compound & symmetry & system & method & remark & result \\
\hline
the gas-phase reaction RhCl(cod) → RhCl + cod & - & cod: 1,5-cyclooctadiene & a collision-limit estimate on r2SCAN-D4//PBE0-D3(BJ) & not checked against measurements; spin-orbit coupling is treated only roughly & upper limit of log10 k∞ (k∞ in s⁻¹) at 200 °C -21.3; upper limit of log10 k∞ (k∞ in s⁻¹) at 300 °C -14.2; upper limit of log10 k∞ (k∞ in s⁻¹) at 400 °C -9.3 \\
amorphous In-Ga-Zn-O (In:Ga:Zn = 3:2:1) & - & O atom (neighbours Zn at 2.03 Å (which has 5 O), In at 2.13 Å (5 O), In at 2.17 Å (5 O), In at 2.19 Å (4 O); 2.76 Å from the defect) at an O vacancy (charge +1; the missing O was bonded to 3 In and 1 Ga; nearest metals In at 1.9 Å, In at 2.3 Å, In at 2.5 Å, Ga at 2.8 Å and In at 3.8 Å) & LAK on r2SCAN geometries & not checked against measurements; a learned potential made the glass; it may ionize in a larger cell; this form is never the stable one in HSE06 & ¹⁷O Fermi contact term -108 MHz; ¹⁷O hyperfine principal value (smallest in magnitude) -95.0 MHz; principal ¹⁷O hyperfine coupling constant of intermediate magnitude -96.0 MHz; largest-magnitude principal value of the ¹⁷O hyperfine tensor -133 MHz \\
dangling bond of N3≡Si• type near the Si₃N₄ interface with both polar faces of GaN & - & 5.1 Å into the amorphous Si3N4 from interface 2, the N face, (000-1), of GaN against Si3N4, total charge 0, reaction: Si• + NH3 → Si-NH2 + H & r²SCAN & one path at one site in one model; the bonds that change differ from those named; the released atom ends up bonded, not free; a carrier stays in the bands, so the reacting atoms have another charge; only H's modes are counted; not checked against measurements & forward-barrier shift from zero-point motion with hydrogen -0.159 eV; zero-point energy correction to the forward activation energy, with deuterium -0.113 eV; zero-point shift of the backward barrier, protium -0.147 eV; ZPE correction to the reverse activation energy (D) -0.104 eV; ZPE correction to the reaction energy (H) -0.012 eV; difference in zero-point energy between products and reactants, with deuterium -0.009 eV \\
reaction Al(C₂H₅)Br₂* → AlBr₂* + C₂H₅* on Al-terminated γ-TiAl(110) & - & - & rev-vdW-DF2 & - & Al–C distance in the transition state, breaking bond 2.69 Å; imaginary frequency of the transition state (magnitude, rigid slab) 39 cm⁻¹; q_ads(TS), net Bader charge -1.44 e; ZPE correction to Ea,fwd -0.01 eV \\
the gas-phase ion-pair formation e⁻ + CoCp(CO)(N2) → CoCp(N2)⁻ + CO⁺ + e⁻ & - & - & ωB97M-V//ωB97X-D3(BJ) & not checked against measurements; the double hybrid and the other functionals disagree; a ground state's spin is unsure; spin-contaminated & Eth (thermochemical, 0 K) 14.79 eV \\
reaction RhCl(CO)₂(g) → RhCl(CO)(g) + CO(g) & - & - & B2GP-PLYP-D3(BJ)//ωB97X-D3(BJ) & not checked against measurements; a ground state's spin is unsure & dissociation energy at 0 K 2.10 eV \\
cubic Y₂O₃ & - & interstitial hydrogen (Hᵢ), lowest formation energy configuration for each q & DD-r2SCAN & not checked against measurements & minimum eigenvalue of the elastic dipole tensor P(q = -1), electron chemical potential at the VBM (positive for a defect that expands the host) 2.3 eV; P2 (principal elastic dipole components ordered P1 ≤ P2 ≤ P3, positive = expansive), q = -1, EF = E_VBM 4.1 eV; P1 in the -1 charge state for EF = Ev (elastic dipole principal values ordered P1 ≥ P2 ≥ P3, positive for dilatation of the crystal) 4.1 eV \\
bare Ru(0001) slab & - & reaction [C4H10O3P]H* + Hf(NMe2)4 → [C4H10O3P]Hf(NMe2)3* + HNMe2 (Hf(NMe2)4 = tetrakis(dimethylamido)hafnium) at a full inhibitor layer of butylphosphonic acid (bound by BuPO3H2 → PC4H10O3* + ½ H2; 5.7 per nm²), less one molecule per cell,, 1.57 nm² supercell, gas pressure 10 Pa & transition-state theory on rev-vdW-DF2//r2SCAN+rVV10 & not checked against measurements; a lower path may exist; an inhibitor lifts off the surface, over an unknown barrier; from a constrained structure, not a true saddle; the reference layer relaxed to a lower form; with estimated vibrations & Arrhenius activation energy referenced to the adsorbed state at 250 °C 0.90 eV; log10 of the surface reaction rate constant relative to the adsorbed state, k in s⁻¹, T = 250 °C -0.1; log10 of the reaction probability per impingement at T = 250 °C -15.0 \\
Si & Fd3̄m & silicon recoil atom, PKA coordinated by 4 Si, 144-atom supercell, 0 K, recoil direction [-1 -0.48 0.9], 16° from the direction to a bonded neighbor, impact parameter 0.7 Å with the Si atom 2.3 Å ahead & r2SCAN molecular dynamics & not checked against measurements; may be too low, as the damage wasn't relaxed; from the kinematics of one head-on collision with a free atom & minimum incident Xe ion energy to transfer the threshold displacement energy (any surviving defect) 23.6 eV; minimum electron kinetic energy to reach the recoil threshold for any residual lattice damage 153 keV \\
bare Cu(100) slab & - & aniline adsorbed, 1.01 nm² supercell & r2SCAN+rVV10 & - & molecular adsorption energy (negative if bound) -1.43 eV \\
amorphous Ga₂O₃ & - & Ga atom (neighbours O at 1.84, 1.84, 1.87 and 1.89 Å; nearest metal Ga at 3.11 Å; 2.43 Å from the defect) at interstitial H (charge 0; as unbonded H; nearest metals Ga at 2.4 Å, Ga at 2.4 Å, Ga at 2.5 Å, Ga at 2.7 Å and Ga at 3.0 Å) & r²SCAN & a learned potential made the glass; this form is never the stable one in HSE06 & site-projected s spin magnetisation (PAW sphere) -0.003 electrons; p-projected spin density integrated over the atomic PAW sphere -0.003 electrons; local d spin magnetization in the PAW sphere 0.003 electrons \\
amorphous Ta2O5 & - & reaction Ta-O + HF → Ta-F + H-O of one molecule with one Ta-O bond, at one 1.84 Å bond picked as typical, with the attacked Ta bonded to 6 O, and the leaving O to 2 Ta at an angle of 145° to the bond & r2SCAN+rVV10 & barely checked against measurements; a learned potential made the glass; other bonds change too; probably about 0.2 eV too low, to judge by coupled cluster on molecules; the search is unsure in glasses with a metal; the attacked bond doesn't fully break; a higher saddle may lie on the way & barrier height ΔE‡ relative to the infinitely separated molecule and glass 1.29 eV; E_act with respect to the molecule's most favorable state next to the bond 1.46 eV \\
α-Al₂O₃ & R3̄c & tantalum incorporated on the aluminum sublattice (Ta_{Al}), charge state +2, free-carrier scattering neglected, defect concentration 1 × 10²⁰ cm⁻³, directionally averaged & HSE06 (partly with r2SCAN force constants) + T-matrix and Boltzmann transport & the same calculation in r2SCAN missed its lab check on dopants that give free carriers; may not be converged in the phonon mesh & lattice thermal conductivity κL at 300 K in the mass-only approximation for defect scattering 26.7 W m⁻¹ K⁻¹ \\
cubic BN & - & antimony incorporated on the boron sublattice (Sb_{B}), N_defect = 1E+20 cm-3, zero defect charge & PBEsol (partly with r2SCAN force constants) + T-matrix and Boltzmann transport & the same calculation in r2SCAN missed its lab check; from a small supercell, whose images affect the defect strongly & mean phonon-defect scattering rate τ⁻¹ at 3 THz from the force-constant perturbation VK alone 0.62 ns⁻¹; mean phonon-defect scattering rate τ⁻¹ at 4 THz from the force-constant perturbation VK alone 2.1 ns⁻¹; mean phonon-defect scattering rate τ⁻¹ at 6 THz from the force-constant perturbation VK alone 14 ns⁻¹; mean phonon-defect scattering rate τ⁻¹ at 8 THz from the force-constant perturbation VK alone 68 ns⁻¹; mean phonon-defect scattering rate τ⁻¹ at 12 THz from the force-constant perturbation VK alone 260 ns⁻¹; mean phonon-defect scattering rate τ⁻¹ at 16 THz from the force-constant perturbation VK alone 170 ns⁻¹ \\
an isolated pair of neutral V and Co atoms & - & lowest electronic state found, relative to the separate atoms & scalar-relativistic ωB97M-V & not checked against measurements & pair interaction energy at an interatomic distance of 0.5 Å 1077.9 eV; pair interaction energy at an interatomic distance of 0.6 Å 541.4 eV; pair interaction energy at an interatomic distance of 0.7 Å 289.6 eV; pair interaction energy at an interatomic distance of 0.8 Å 164.1 eV; pair interaction energy at an interatomic distance of 0.9 Å 95.42 eV; pair interaction energy at an interatomic distance of 1 Å 55.08 eV \\
third transition state in the aqueous cleavage of the Si-N bond of SiF2-NH in the ring SiF2NH(SiH2NH)2 (a cluster model of silicon nitride) by acid hydrolysis with H3O⁺ & - & 3 further explicit waters, etchant at 1 mol/L, associative path; at this point: 2 H transfers & ωB97M-V/SMD//B3LYP-D4 & - & Si-N Wiberg bond order (bond to the leaving group) 0.57; central Si atomic charge (IAO) 1.89 e; IAO-derived partial atomic charge on the N being displaced -1.08 e \\
Rh & Fm3̄m & stretched along [100] with all other stress components relaxed to a constant 2 GPa hydrostatic tension, stress and strain in excess of their hydrostatic values & r²SCAN & run without spin, though a magnetic state lies lower at the highest stress; past the first instability in r2SCAN & strain enthalpy at 27.5% tensile strain 565.5 meV per atom; strain enthalpy at 30% tensile strain 632.3 meV per atom; strain enthalpy at 32.5% tensile strain 698.4 meV per atom; strain enthalpy at 35% tensile strain 763.4 meV per atom \\
amorphous In-Ga-Zn oxide (In:Ga:Zn = 1:1:4) & - & O atom (bonded to 2 Ga and 1 Zn; 3.87 Å from the defect) at an O vacancy (charge +2; the missing O was bonded to 1 In, 1 Ga and 2 Zn; nearest metals Zn at 1.7 Å, Zn at 2.1 Å, Ga at 2.3 Å, In at 2.7 Å and Zn at 3.1 Å) & r²SCAN & not checked against measurements; a learned potential made the glass; without the cell's charged background, about 0.2 eV higher per unit of positive charge; with the core hole its sign may differ & initial-state O 1s core-level shift (CLS) from the mean O binding energy in the defect-free film 0.24 eV; initial-state contribution to the O 1s binding energy shift, referenced to the same atom with no defect present -0.10 eV \\
amorphous SiO₂ with 4.1 OH/nm² & - & reaction O-H* + MoF6 → O-MoF5* + HF at a full inhibitor layer of (dimethylamino)trimethylsilane (bound by SiMe3(NMe2) + H* → SiC3H9* + C2H7N; 2.8 per nm²), less one molecule per cell,, 1.45 nm² supercell, gas pressure 10 Pa & transition-state theory on HSE06-D3(BJ)//r2SCAN+rVV10 & not checked against measurements; one patch of a glass that a learned potential made; the slab has a lower form; with estimated vibrations & Arrhenius activation energy referenced to the adsorbed state at 400 °C 1.05 eV; log10 of the surface reaction rate constant relative to the adsorbed state, k in s⁻¹, T = 400 °C 3.4; log10(k_rev/s⁻¹) at 400 °C 6.2; log10 of the reaction probability per impingement at T = 400 °C -9.7 \\
gaseous HfCp(OMe)3⁻ & - & doublet, anion of: (cyclopentadienyl)trimethoxohafnium & ωB97X-D3(BJ) & the ion is at best metastable & shortest center-to-ligand Hf-C distance 2.513 Å; largest Hf–C separation between centre and ligand 2.636 Å; shortest center-to-ligand Hf-O distance 2.028 Å; largest Hf–O separation between centre and ligand 2.047 Å; smallest Cp(centroid)–Hf–O angle 100 deg; greatest angle between the Hf–Cp and Hf–O vectors 157 deg \\
amorphous phase of InGaZnO₄ (270 K/ps quench) & - & O atom (bonded to 2 Ga and 1 Zn; 3.44 Å from the defect) at an O vacancy holding two H (charge +2; as one H on metal and a hydroxyl; the missing O was bonded to 2 In, 1 Ga and 1 Zn; nearest metals Ga at 1.7 Å, Zn at 2.2 Å, In at 2.3 Å, In at 2.3 Å and In at 3.7 Å) & LAK on r2SCAN geometries & such values missed their lab check; a learned potential made the glass & NQCC C_Q for ¹⁷O 5.03 MHz \\
ferroelectric t-PbTiO₃(001) (P4mm) between (001)-oriented iridium plates with no voltage across them & - & 17 cation planes thick, ending in PbO, fcc Ir strained to fit the film, abrupt single-domain model, at the interface that the polarization points toward & r2SCAN+rVV10 & not checked against measurements & height of the first electrode layer above the film's outermost cations 2.71 Å; buckling of the first electrode layer 0.03 Å; Bader charge summed over the near half of the electrode, per interface area -1.89 e/nm²; average Bader charge of the film's outermost O atoms -1.15 e; maximum height of the film's O atoms above its outermost cation plane -0.53 Å \\
pair of neutral B and S atoms in vacuum & - & state: lowest found, energy reference: free atoms & scalar-relativistic CCSD(T) & not checked against measurements & pair interaction energy at an interatomic distance of 0.3 Å 882.6 eV; pair interaction energy at an interatomic distance of 0.35 Å 615.5 eV; pair interaction energy at an interatomic distance of 0.4 Å 438.6 eV; pair interaction energy at an interatomic distance of 0.45 Å 319.8 eV; pair interaction energy at an interatomic distance of 0.5 Å 238.8 eV; pair interaction energy at an interatomic distance of 0.6 Å 142.6 eV \\
polar orthorhombic (Pca21) HfO2 with Sr on 6.25% of the cation sites and compensating vacancies on 3.12% of the O sites & - & (111) film at 0% biaxial strain, one quasi-random Hf30Sr2O62 cell & r2SCAN+rVV10 & - & average volume per cation 33.63 Å3; average anion off-centring along the polar direction, relative to the fluorite sites 0.279 Å; mean in-plane stress (tensile positive) 0.0 GPa \\
barium iridium boride (BaIr₂B₂) & I4/mmm & after r2SCAN structural relaxation & HSE06 + Boltzmann transport with a constant mean free path & the same calculation in r2SCAN missed its lab check & ordinary Hall coefficient R0 at 295 K in a weak field parallel to a (negative for electron-like carriers) -13.1 ×10⁻¹⁰ m³/C; weak-field ordinary Hall constant at 295 K for a c-axis field (positive if hole-like) 14.4 ×10⁻¹⁰ m³/C; ordinary ⟨RH⟩ (295 K, B → 0, orientation average) -3.92 ×10⁻¹⁰ m³/C \\
the gas-phase dissociative ionization e⁻ + MoBr2(CO)2 → MoBr2(CO) + CO⁺ + 2 e⁻ & - & - & B2GP-PLYP-D3(BJ)//ωB97X-D3(BJ) & not checked against measurements & Eth (thermochemical, 0 K) 16.01 eV \\
the gas-phase dissociative electron attachment e⁻ + Si(SH)3 → Si(SH)2 + SH⁻ & - & - & PBE0-D3(BJ)//ωB97X-D3(BJ) & not checked against measurements & Eth (thermochemical, 0 K) -0.09 eV \\
amorphous In-Ga-Zn oxide (In:Ga:Zn = 1:1:2) & - & O atom (bonded to 2 Ga and 1 Zn at 1.84 to 1.96 Å), defect-free, quenched sample 4 & LAK on r2SCAN geometries & such values missed their lab check; a learned potential made the glass & NQCC C_Q for ¹⁷O 5.26 MHz \\
polar orthorhombic (Pca21) HfO2 with In on 12.5% of the cation sites and Nb on 12.5% of the cation sites & - & stress-free, one quasi-random Hf24In4Nb4O64 cell, uniform polarization reversal with oxygen crossing the cation planes, through Pbcm & r²SCAN & not checked against measurements & energy barrier for polarization reversal 158.7 meV per formula unit; energy offset of the reversed-polarization state from the starting state, without dopant migration 3.1 meV per formula unit; half the switched polarization along c 70.2 μC cm⁻² \\
zinc-blende InSb & F-43m & Zr on In's site & DD-RSH-CAM + a hydrogenic model with r2SCAN's band mass & an unsure finite-size correction; spin-orbit coupling matters here, and is left out; less sure for a partly filled d or f shell; this method missed its lab check & trap level Et − Ev (+/0) 0.44 eV; trap depth Ec − Et (+/0) 0.00 eV \\
SiO2 on relaxed Si0.75Ge0.25(001) & - & O atom (bonded to 2 Si at 1.60 Å with an angle of 144°; 6.0 Å into the amorphous SiO2 from the interface) in a stack & r2SCAN ΔSCF on HSE06 geometries & atoms' shifts narrowly missed their lab check; one small model of the interface; the alloy is an ordered stand-in & O 1s core-level shift with respect to the mean binding energy in the a-SiO₂ interior -0.06 eV \\
CH₃NC(CH₃)NCH₂* → CH₃CNCH₃* + CH₂N* on Al-terminated θ-CuAl₂(001) & - & - & optB88-vdW//rev-vdW-DF2 & the same calculation in rev-vdW-DF2 missed its lab check & forward barrier Ea,fwd, referenced to the adsorbed reactant 0.87 eV; saddle-point energy with respect to the gaseous reactant -2.68 eV \\